First-principles data

Task: estimate the r2SCAN+U result for manganese aluminum fluoride (MnAlF6) [P-1].
Answer: G 44 GPa and E-modulus 95 GPa

Task: estimate the perturbation theory (r2SCAN) result for Te8S [C2] (temperature: 300, bands: hse06, carriers: electrons, doping: 19).
Answer: ε_inf specified in the AMSET settings 24.0

Task: estimate the r2SCAN+rVV10 result for a (01-11) slab of lead(IV) sulfide [P-3m1].
Answer: surface energy γ 0.25 J/m^2

Q: What does r²SCAN give for Cu6AlSi [P-6m2] (spin-orbit: if heavy)?
A: The electrical resistivity due to phonon scattering at 300 K along the least resistive direction is 4.95 micro-ohm cm, the ρ_max/ρ_min over crystal directions is 1.47, the phonon contribution to the resistivity at 77 K from Ziman's formula with the r2SCAN functional and any spin-orbit coupling (SOC) correction is 0.88 micro-ohm cm, the (1/ρ)(dρ/dT) of the phonon-limited resistivity at 300 K in r2SCAN with any SOC correction is 0.372 % per K, the Drude relaxation time at 300 K (r2SCAN, with any spin-orbit correction) is 14.0 fs and the bare plasma frequency from the r2SCAN functional, after any correction for spin-orbit effects is 7.45 eV.

Q: What does r2SCAN+rVV10 give for ZnHg4As2I4 [I-4]?
A: The average volume per atom is 34.1 Å3/atom.

Task: estimate the r²SCAN result for CuTmAsO [P4/nmm] (remark: 4f moments left out).
Answer: total magnetic moment per atom 0.00 Bohr magnetons per atom

Task: estimate the HSE result for Y2SeS2 [P-3m1].
Answer: computed band-gap energy 2.66 eV

Q: What does r²SCAN give for a (103) slab of Cu4TlTeSe2 [P4/mmm]?
A: The surface energy γ is 0.26 J/m^2.

Task: estimate the HSE result for MoSiSe2S2 [P3m1].
Answer: computed band-gap energy 0.76 eV

Q: What does r²SCAN give for Al10Si2P7 [I-4m2]?
A: The computed band-gap energy is 0.00 eV.

Task: estimate the r²SCAN result for magnesium aluminum titanium nitride (Mg2AlTi9N12) [P-3m1].
Answer: total magnetic moment per atom 0.00 Bohr magnetons per atom

Task: estimate the r2SCAN+rVV10 result for NbF4 [I4/mmm].
Answer: mean free path above which phonons carry half of the heat at 300 K (Boltzmann transport, r²SCAN) 4.4 nm and 4ph scattering rate Γ_4ph normalised by the total rate for heat-carrying modes at 300 K (BTE with r2SCAN force constants) 31.0 %